| Formula | System | Method | Remark | Minimum Mo–Mo bond length [angstrom] | Largest bonded Mo–Mo distance [angstrom] | Distance from Mo to the nearest C atom of the adsorbate [angstrom] | Longest Mo–C bond length to the adsorbate [angstrom] |
|---|---|---|---|---|---|---|---|
| pristine Mo(110) | surface Mo atom (bonded to 10 Mo, and to 2 C of the adsorbate; level with the adsorbate-free surface's top heavy atom; one of 2 alike) beside intact adsorbed HfCp(NMe2)3, coverage 0.89 per nm² | r²SCAN+rVV10 | partly dissociated, with a bond stretched by over 18% | 2.63 | 3.18 | 2.30 | 2.31 |